Computed values

potassium triborate (KB3O5) [P21/c, monoclinic] / r2SCAN+rVV10 / cohesive energy (Ec) 6.40 eV per atom